Within HSE06 hybrid DFT, Li4OBr2 (I4/mmm) is found to have a calculated smallest direct gap of 6.218 eV.
vacancy-ordered double perovskite Cs2TeCl6 was studied in GW (G₀W₀@PBEsol), where its calculated smallest direct gap equals 4.446 eV.
Within HSE06 hybrid DFT, CuAuK4AsP (Cm) is found to have a calculated smallest direct gap of 1.829 eV and a hole mass (harmonic mean over directions) of 1.482 m_e.
Within WC, TaLaCa2O6 (P2_1/c) is found to have a calculated smallest direct gap of 4.032 eV.